Simulation summary

We ran DFT (PBEsol) on Hf3ScGe4Sb4 (Fmm2, No. 42) and found that its electronic DOS in a window of about ±0.4 eV centered on the Fermi energy is 0.401 states/eV per atom.